Calculated properties

When a N antisite on the Ge site (NGe) in Ba<sub>2</sub>GaGeN in P2<sub>1</sub>/m, monoclinic (in the growth that favours it most) is calculated with r2SCAN+rVV10 with HSE06 band edges (remark: further charges may be stable), the E<sub>form</sub> (E<sub>F</sub> at midgap) is 1.14 eV.
When AuF3 in R-3c is calculated with r2SCAN meta-GGA, the first-order pressure coefficient of the electronic gap is 590 meV/GPa and the bulk modulus B is 9.1 GPa.
When LaAsO<sub>3</sub> in P2<sub>1</sub>/m, monoclinic is calculated with GW (G₀W₀@r2SCAN), the computed smallest valence-to-conduction band separation at the same k-point is 4.67 eV, the computed band gap including spin-orbit coupling is 4.67 eV and the computed minimum direct band gap with spin-orbit coupling is 4.67 eV.
When Sc<sub>3</sub>Au<sub>2</sub>Hg<sub>3</sub> in P-62m, hexagonal is calculated with r2SCAN meta-GGA, the magnitude of e²qQ/h at the Au site is 138 MHz, the frequency of the uppermost Au NQR line is 68.9 MHz, the zz component of the Hg electric-field-gradient tensor in its principal axis system is -22.9 ×10²¹ V/m², the asymmetry parameter of the electric field gradient at Hg is 0.97, the magnitude of e²qQ/h at the Hg site is 214 MHz and the frequency of the uppermost Hg NQR line is 123 MHz.
When CsLaCdTe<sub>3</sub> in Cmcm, orthorhombic is calculated with r2SCAN+SOC, the Seebeck tensor component S<sub>aa</sub> at 900 K without doping is -229 uV/K.
When Cr on the Sn site (CrSn) in In<sub>4</sub>Sn<sub>3</sub>O<sub>12</sub> in P1, triclinic (site 1a at 0.4 0.69 0.86, in the growth that favours it most) is calculated with r2SCAN with HSE06 band edges, the E<sub>form</sub> (E<sub>F</sub> at midgap) is 0.24 eV.
We ran r2SCAN+rVV10 with HSE06 band edges on P6/mmm YSi2(10-10) on Pbca ZnSb(100) (remark: this method failed a lab check: a barrier's change between two metals on one substrate) and found that its Schottky barrier height for holes is 0.03 eV.
When p-type transport in Sb<sub>4</sub>Se<sub>3</sub> in R-3m, rhombohedral is calculated with HSE06+SOC, the maximum PF/τ at 300 K is 2.9 ×10¹⁰ W/(m K² s), the maximum PF/τ at 600 K is 2.7 ×10¹⁰ W/(m K² s) and the maximum PF/τ at 900 K is 0.45 ×10¹⁰ W/(m K² s).
We ran r2SCAN with HSE06 band edges on La on the Ba site (LaBa) in Ba<sub>2</sub>PtZrO<sub>6</sub> in Fm-3m, cubic (in the growth that favours it most) (remark: further charges may be stable) and found that its E<sub>form</sub> (E<sub>F</sub> at midgap) is 0.62 eV.
We ran r2SCAN meta-GGA on Tl<sub>5</sub>Mn<sub>3</sub>Cl<sub>12</sub> in P-62m, hexagonal and found that its T<sub>ord</sub> (mean field) is 78 K, its T<sub>CW</sub> is 78 K, its energy width of the spin-wave spectrum is 13 meV, its spin-wave stiffness is 58 meV Å² and its A<sub>ex</sub> is 0.62 pJ/m.
When Fe<sub>3</sub>Co<sub>2</sub>Rh in P4/mmm, tetragonal is calculated with r2SCAN+SOC, the magnetic anisotropy energy density is 0.089 MJ/m³, the MAE is 0.0081 meV per magnetic atom, the anisotropy field B<sub>a</sub> is 0.099 T, the magnetic hardness parameter √(K/(μ₀M_s²)) is 0.15 and the theoretical maximum energy product is 170 kJ/m³.
When Ni3Pt2Cu3 in Pmmm is calculated with r2SCAN+SOC, the orbital moment of Pt for c-axis magnetisation is 0.065 μB and the Pt orbital moment for magnetization along the a axis is 0.072 μB.